Compound & Case & Theory & Remark & ΔIIR gained per cell (equal-height single line) [km/mol] \\
\hline
OH-terminated amorphous SiO₂ (4.1 OH nm⁻²) & gain peak (mostly the N-C stretch of CH3 bonded to N; the higher in wavenumber of 2 such) in the infrared difference spectrum (after less before, reacting groups only, field normal to the surface, 20 cm-1 line width) of the step O-H* + Hf(NEtMe)4 → O-Hf(NEtMe)3* + HNEtMe, 1.5 nm² cell & r2SCAN+rVV10 & not checked against measurements; one small patch, and a learned potential made the glass; the product may have lower forms & 26 \\